DFT results

antiperovskite Co₃CuN by DFT-r2SCAN → shear modulus 100 GPa, Young's modulus 261 GPa
monoclinic CsBSe₃ [#14] by DFT-r2SCAN → shear modulus 8 GPa, Young's modulus 20 GPa
Co23Rh24AuAs24 [Pm] by DFT-r2SCAN → shear modulus 56 GPa, Young's modulus 154 GPa
La3AlSn3 [C2/m] by r2SCAN+rVV10 → shear modulus 31 GPa, Young's modulus 79 GPa
monoclinic Cu₂BeSnTe₄ [#7] by r2SCAN+rVV10 → shear modulus 28 GPa, Young's modulus 71 GPa
trigonal PrTiSbO₆ [#149] by DFT-r2SCAN → shear modulus 64 GPa, Young's modulus 168 GPa
monoclinic AgGeSiP₃ [#8] by DFT-r2SCAN → shear modulus 42 GPa, Young's modulus 107 GPa
Sc2V2O7 [C2/m] by r2SCAN+U+rVV10 → shear modulus 54 GPa, Young's modulus 144 GPa